Computed values

GGA-PBEsol gives trigonal Zn₂Cd₃MgO₆ [#156] (remark: doubtful: it includes the strain energy of another functional's geometry) a formation energy from the elements of -1.38 eV atom⁻¹.